1. Zr2V6SiGe3 in C2: GGA-PBEsol average nearest-neighbor distance at the 15-coordinate Zr site 2.963 Å